First-principles data

| formula | space group | method | result |
|---|---|---|---|
| monoclinic Zn2Au2LaMg | #12 | SevenNet-l3i5 (machine-learned potential) | volume 21 Å³/atom |
| Zr3ScCo8Al4 | Pm-3m | PBEsol | bulk modulus 161 GPa |